- Ru(0001) (clean) vs. a-HfO2 (6.7 OH nm⁻²), initial uptake of HfCl4 after the inhibitor diethyl sulfide (100 Pa; a full layer wherever it stays), precursor partial pressure 10 Pa: transition-state theory on r2SCAN+rVV10 (no better than guessing on published processes) (remark: this method missed its lab check on sticking probabilities; first steps on ideal surfaces, not a film's selectivity; one patch of a glass that a learned potential made; the limits are for a further step that takes 1 s or no time; this approach missed its lab check on selectivity; uptake on HfO2 may be too high; uptake on Ru(0001) is rough) lower limit of log_10[R_uptake(Ru(0001))/R_uptake(HfO2)] at 250 °C -9.4, lower limit of log_10[R_uptake(Ru(0001))/R_uptake(HfO2)] at 350 °C -10.6, upper estimate of log10 of the uptake rate on Ru(0001) relative to HfO2 at 250 °C 0.0, upper estimate of log10 of the uptake rate on Ru(0001) relative to HfO2 at 350 °C 0.0